Simulation summary

At the PBEsol level, diffusion of the pair of substitutional Cu and a vacancy on Al sites along the coincidence interface of Al3Sc(111) with O-terminated α-quartz SiO2(0001) (3:4 heterointerface supercell, azimuthal angle 30°, misfit strain of 1.7% and 1.7% accommodated in SiO2) (remark: the same calculation in r2SCAN missed its lab check; an idealized interface; a lower structure may exist) shows a segregation energy from the same defect in bulk Al3Sc (negative if bound) of -1.99 eV.